Within DFT-PBE, Mo1 O6 W1 (Pmm2) is found to have an enthalpy of formation of -2.05 eV per atom.

Cu6 Pd1 Pt1 (Fm-3m) was studied in RPBE, where its enthalpy of formation equals -0.13 eV per atom.

Within DFT-r2SCAN, Ge3 N3 P5 Sn3 (P-6) is found to have an enthalpy of formation of 0.39 eV per atom.

H2 K1 O3 P1 Se1 (Cm) was studied in SevenNet-l3i5+D3(BJ) (machine-learned potential), where its enthalpy of formation equals -1.50 eV per atom.

Sc2In2AlN5 (R3m) was studied in PET-OMat-S (machine-learned potential), where its enthalpy of formation equals -0.86 eV per atom.

Ge1 N8 Si2 Sn3 (Pm) was studied in MACE-MPA-0 (machine-learned potential), where its enthalpy of formation equals -0.23 eV per atom.

Li1 Na1 S2 (P3m1) was studied in SevenNet-l3i5 (machine-learned potential), where its enthalpy of formation equals -0.85 eV per atom.

Within DFT-r2SCAN, SrAgSeF (P4/nmm) (remark: doubtful: it includes the strain energy of another functional's geometry) is found to have an enthalpy of formation of -2.25 eV per atom.